{"compound": "SSeW", "space_group": "Pm, No. 6", "method": "r²SCAN+D3(BJ)", "lattice constant a [Å]": 5.592, "lattice constant b [Å]": 3.231, "lattice constant c [Å]": 12.80}
{"compound": "Cd2Hg2ZnTe5", "space_group": "Cm", "system": "Sb substituting for Cd (site 2 of 2), 1 in 6", "method": "GGA-PBEsol", "lattice constant a [Å]": 7.960, "lattice constant b [Å]": 4.549, "lattice constant c [Å]": 18.88, "mean distance from the doped site to its 4 nearest neighbours [Å]": 2.988, "change in volume per atom [%]": 1.930}
{"compound": "silver indium telluride (AgInTe2)", "space_group": "R3m, No. 160", "method": "GGA-PBE", "lattice constant a [Å]": 4.662, "lattice constant c [Å]": 22.46, "density [g/cm³]": 5.631, "mean distance to the nearest neighbour [Å]": 2.801, "shortest distance between two atoms [Å]": 2.749, "experimental value": "AgInTe2 (chalcopyrite, I-42d): density = 6.12 g/cm³ (X-ray)"}
{"compound": "ThNi", "space_group": "Pnma", "system": "Mn substituting for Ni (site 2 of 2), 1 in 16", "method": "r²SCAN", "lattice constant a [Å]": 14.22, "lattice constant b [Å]": 4.209, "lattice constant c [Å]": 5.730, "mean distance from the doped site to its 9 nearest neighbours [Å]": 2.898, "change in volume per atom [%]": -0.339}